DFT results

When the reaction [C5H14NSi]* + Y(MeCp)3 → MeCp* + [C5H14NSi]Y(MeCp)2* (Y(MeCp)3 = tris(methylcyclopentadienyl)yttrium) at a full inhibitor layer of (dimethylamino)trimethylsilane (bound by SiMe3(NMe2) → SiC5H14N* + ½ H2; 2.0 per nm²) on bare W(110) (1.48 nm² cell, gas at 10 Pa) is calculated with transition-state theory on rev-vdW-DF2//r²SCAN+rVV10 (remark: not checked against measurements; from a constrained structure, not a true saddle; the product can fall back, so it assumes a further step that takes 1 s; with estimated vibrations), the log10(r_net / s⁻¹) per site at 150 °C, competing reactions neglected is -22.3, the log10(r_net / s⁻¹) per site at 250 °C, competing reactions neglected is -21.3 and the log10(r_net / s⁻¹) per site at 350 °C, competing reactions neglected is -20.5.

We ran transition-state theory on optB88-vdW//r²SCAN+rVV10 on the reaction C4H9O3P* + H* → C4H10 + O3P* at a full inhibitor layer of butylphosphonic acid (bound by BuPO3H2 → PC4H10O3* + H*; 2.8 per nm²) on w-CoO(0001) with a bridging OH density of 5.7 × 10¹⁴ cm⁻² (Co native oxide model) (in-plane cell area 1.40 nm²) (remark: r2SCAN+rVV10 missed its lab check on layers' densities and losses; a product that is written as adsorbed lies loose; other bonds change too; the loss may only thin the layer; this method nearly closes the oxide's gap) and found that its log10(r_net / s⁻¹) per site at 150 °C, competing reactions neglected is -18.7, its log10(r_net / s⁻¹) per site at 250 °C, competing reactions neglected is -12.5, its log10(r_net / s⁻¹) per site at 350 °C, competing reactions neglected is -8.2 and its log10(r_net / s⁻¹) per site at 450 °C, competing reactions neglected is -5.2.

When the reaction MoOCl4 → MoOCl4* (with its Mo=O added across a bond of the surface's Si, which opens) on α-cristobalite SiO2(101) with 4.9 OCH3 per nm² (1.63 nm² cell) is calculated with ωB97M-V//r²SCAN+rVV10 (remark: not checked against measurements), the E(adsorbed products) − E(separated reactants) is 1.16 eV.

When H2 adsorbed on Si(100)-(2×1), with one H on each dimer atom, carrying the product of Ru(PhEt)(Et-chd) → Ru(PhEt)* + Et-chd (1.18 nm² cell) is calculated with transition-state theory on optB88-vdW//r²SCAN+rVV10 (remark: not checked against measurements; the precursor's own reaction is doubtful), the activation energy of non-dissociative desorption at 250 °C (Arrhenius) is 0.02 eV, the log10(k_des/s⁻¹) for molecular desorption at 150 °C is 12.2, the log10(k_des/s⁻¹) for molecular desorption at 250 °C is 12.3, the log10(k_des/s⁻¹) for molecular desorption at 350 °C is 12.3 and the log10(k_des/s⁻¹) for molecular desorption at 450 °C is 12.3.

We ran r²SCAN+rVV10 on the reaction O-[C5H10F3Si]* + MoCl5 → O-MoCl4* + [C5H10F3Si]Cl at a full inhibitor layer of (dimethylamino)dimethyl(3,3,3-trifluoropropyl)silane (bound by SiMe2(C2H4CF3)(NMe2) + H* → SiC5H10F3* + C2H7N; 1.8 per nm²) on a-Al2O3 (7.2 OH/nm²) (in-plane cell area 1.11 nm²) (remark: an unconfirmed saddle; one patch of a glass that a learned potential made; other bonds change too; the slab has a lower form) and found that its transition-state Bader charge of the reacting O atom is -1.49 e, its transition-state Bader charge of the reacting Si atom is 3.04 e, its transition-state Bader charge of the reacting Mo atom is 2.07 e and its transition-state Bader charge of the reacting Cl atom is -0.45 e.

When HfCl4 adsorbed on a full inhibitor layer of butanethiol (bound by BuSH + OH* → C4H9S* + H2O; 5.8 per nm²), less one molecule per cell, on OH-terminated hexagonal La2O3(0001) at a coverage of 10.0 OH nm⁻² (in-plane cell area 1.20 nm²) is calculated with transition-state theory on HSE06-D3(BJ)//r²SCAN+rVV10 (remark: not checked against measurements; the slab has a lower form; the surface has many forms, and lower ones may exist; with estimated vibrations), the activation energy of non-dissociative desorption at 250 °C (Arrhenius) is 0.55 eV, the log10(k_des/s⁻¹) for molecular desorption at 150 °C is 9.9, the log10(k_des/s⁻¹) for molecular desorption at 250 °C is 11.2 and the log10(k_des/s⁻¹) for molecular desorption at 350 °C is 12.0.

We ran ωB97M-V//r²SCAN+rVV10 on the reaction O-H* + Hf(NMe2)4 → O-Hf(NMe2)3* + HNMe2 (Hf(NMe2)4 = tetrakis(dimethylamido)hafnium) at a full inhibitor layer of 1-hexyne (bound by BuCCH + OH* → C6H9* + H2O; 5.0 per nm²) on a-HfO2 (6.7 OH/nm²) (in-plane cell area 1.19 nm²) (remark: not checked against measurements; from a constrained structure, not a true saddle; one patch of a glass that a learned potential made) and found that its ΔE‡ relative to the separated reactants is 4.34 eV, its ETS − EIS, with the adsorbed state as initial state (IS) is 5.22 eV and its increase in TS energy caused by the inhibitor, relative to the uninhibited surface, each at its best site is 6.47 eV.

When the reaction [C4H12O3Si]* + Mo(CO)6 → [C4H12O3Si]Mo(CO)5* + CO at a full inhibitor layer of butyltrihydroxysilane (bound by Si(nBu)(OH)3 → SiC4H11O3* + ½ H2; 5.2 per nm²) on clean Mo(110) surface (in-plane cell area 1.54 nm²) is calculated with optB88-vdW//r²SCAN+rVV10 (remark: not checked against measurements; from a constrained structure, not a true saddle; the reference layer relaxed to a lower form), the ΔE‡ relative to the separated reactants is 4.38 eV and the ETS − EIS, with the adsorbed state as initial state (IS) is 4.91 eV.

When the reaction [C2H3O2]* + MoO2Cl2 → Cl* + [C2H3O2]MoO2Cl* at a full inhibitor layer of acetic acid (bound by AcOH → C2H3O2* + ½ H2; 5.2 per nm²) on clean c-TaN(100), distorted (1.54 nm² periodic slab, gas held at 10 Pa) is calculated with transition-state theory on rev-vdW-DF2//r²SCAN+rVV10 (remark: not checked against measurements; an unconfirmed saddle; in the adsorbed product the ligand only bridges to the surface; its electronic state is in doubt; the ideal slab's distortion is peculiar to this cell; with estimated vibrations), the log10 kr (reverse reaction, kr in s⁻¹) at 400 °C is 6.3.

We ran transition-state theory on optB88-vdW//r²SCAN+rVV10 on the reaction [C6H5O]* + MoCl5 → Cl* + [C6H5O]MoCl4 at a full inhibitor layer of phenol (bound by phenol → C6H5O* + H*; 1.7 per nm²), less one molecule per cell, on amorphous Si3N4 with 4.3 NH2 and 4.3 NH per nm² (1.16 nm² cell, gas at 10 Pa) (remark: not checked against measurements; from a constrained structure, not a true saddle; its edge-sharing tetrahedra may be unusually reactive; its electronic state is in doubt; one patch of a glass that a learned potential made; the slab has a lower form; with estimated vibrations) and found that its log10(r_net / s⁻¹) per site at 250 °C, competing reactions neglected is -9.5, its log10(r_net / s⁻¹) per site at 400 °C, competing reactions neglected is -7.3 and its log10(r_net / s⁻¹) per site at 550 °C, competing reactions neglected is -6.3.

When H2O adsorbed on a full inhibitor layer of acetylacetone (enol) (bound by Hacac + OH* → C5H7O2* + H2O; 2.5 per nm²) on model ruthenium native oxide, disordered RuO2 on Ru(0001), OH density 3.8 per nm² (1.57 nm² periodic slab, gas held at 10 Pa) is calculated with transition-state theory on rev-vdW-DF2//r²SCAN+rVV10 (remark: r2SCAN+rVV10 missed its lab check on layers' densities and losses; its electronic state is in doubt; one patch of a glass that a learned potential made), the log10 of the equilibrium fractional coverage by the intact molecule at 250 °C, ignoring reactions is -3.6.

We ran transition-state theory on r²SCAN+rVV10 on the reaction C2H3O2* + H2 → AcOH + H* at a full inhibitor layer of acetic acid (bound by AcOH + OH* → C2H3O2* + H2O; 3.4 per nm²) on amorphous WO3 surface bearing 4.1 OH groups per square nanometer, a model of the native oxide on W metal (1.46 nm² periodic slab, gas held at 10 Pa) (remark: this method missed its lab check on layers' densities and losses; from a constrained structure, not a true saddle; one patch of a glass that a learned potential made; the reference surface relaxed to a lower form; with estimated vibrations) and found that its Arrhenius Ea of the reaction from the adsorbed state at 250 °C is 1.00 eV, its base-10 logarithm of the Arrhenius A factor for reaction from the adsorbed precursor state in s⁻¹ at 250 °C is 11.7, its base-10 logarithm of the unimolecular rate constant from the adsorbed state in s⁻¹ at 250 °C is 2.0 and its log10 of the reactive uptake coefficient at 250 °C is -10.5.